Computed values

isolated slab with 6 metal-atom layers built from bulk P21/c HfO₂ in the (-111) orientation, with 2 H2O taken up on each face, doped with 2 N for O and 1 O vacancy per 44 Å² cell, dopants in the outermost cation layer
functional: r2SCAN on r2SCAN+rVV10 geometries
remark: the same calculation in r2SCAN+rVV10 missed its lab check
segregation energy from the film's middle (negative if favorable): -2.135 eV per N